Simulation summary

formula	system	functional	remark	¹⁷O quadrupole coupling C_Q (eQV_zz/h) [MHz]	electric field gradient asymmetry parameter
amorphous InGaZnO₄ (a-InGaZnO₄)	O atom (bonded to 1 In, 1 Ga and 1 Zn; 3.62 Å from the defect) at an O vacancy (charge +2; the missing O was bonded to 2 In and 1 Ga; nearest metals In at 2.3 Å, Ga at 2.9 Å, In at 3.0 Å, Ga at 3.7 Å and Ga at 3.8 Å)	DFT (r2SCAN)	such values missed their lab check; a learned potential made the glass	5.84	0.69